Calculations on a surface Ti atom (bonded to 5 O, and to N of the adsorbate; 0.8 Å below the adsorbate-free surface's top heavy atom) beside intact adsorbed NF3 on TiO2(101) (anatase, clean surface) (surface coverage 0.86 nm⁻²) with HSE06 ΔSCF on r2SCAN+rVV10 geometries (remark: its lab check passed, but had no case like this; at best metastable, as a reacted form is lower; less sure for a transition metal in a compound) yield a Ti 2p3/2 chemical shift referenced to the substrate's own Ti 2p3/2 line of -0.13 eV.